Crystal & System & Method & Remark & ¹⁷O NMR quadrupolar coupling parameter C_Q [MHz] & Electric field gradient asymmetry parameter \\
\hline
amorphous InGaZnO₄ & O atom (bonded to 1 In, 1 Ga and 1 Zn; 3.43 Å from the defect) at an O vacancy (charge 0; the missing O was bonded to 2 In and 1 Ga; nearest metals In at 1.9 Å, In at 1.9 Å, Ga at 3.0 Å, In at 3.1 Å and Ga at 3.5 Å) & r²SCAN & such values missed their lab check; a learned potential made the glass & -4.88 & 0.79 \\